Calculated properties

Co2ZrSi2 in I4/mmm / DFT (PBEsol) / lattice constant a: 3.702 Å / c: 9.582 Å / crystal density: 6.707 g/cc / ⟨d_NN⟩: 2.349 Å / minimum interatomic distance: 2.219 Å
GaInPAs in R3m, rhombohedral, Ge_P center, 1 in every 7 substituted / DFT (PBE) / lattice constant a: 4.144 Å / c: 20.44 Å / doped-site bond distance d_avg, averaged over the 4 nearest neighbours: 2.556 Å / ΔV_atom/V_atom: 1.026 %